First-principles data

Q: What does TASK give for ZrMo2O8 (C2/c) (-2.25% uniaxial strain along [001])?
A: The calculated smallest direct gap is 3.857 eV.

Q: What does TM give for Ba2MnTeO6 (Fm-3m, cubic) (remark: not the ground state)?
A: The calculated band gap is 0.5 eV.

Task: estimate the TM result for Hf4GaPC2 (P-6m2, hexagonal).
Answer: volume 15 Å³ per atom

Task: estimate the optB86b-vdW result for BaCu4As2 (Cmmm, orthorhombic) (20 GPa).
Answer: density of states within about 0.2 eV of the Fermi level 0.338 states/eV per atom

Q: What does WC give for ordered Cs0.25Rb0.25K0.5I (P2/m, monoclinic)?
A: The hole mass (harmonic mean over directions) is 1.103 m_e.

Task: estimate the HSE06 result for Fe3GaSi2 (P6/mmm, hexagonal).
Answer: density of states within about 0.4 eV of the Fermi level 0.279 states/eV per atom and largest spin moment on one atom 2.619 μB

Task: estimate the r2SCAN result for ordered AlP0.25As0.5Sb0.25 (P-4m2, tetragonal).
Answer: bulk modulus 73 GPa

Q: What does rev-vdW-DF2 give for GaBNP (P3m1) (-1.5% biaxial strain in the (10-10) plane)?
A: The volume is 12 Å³ per atom.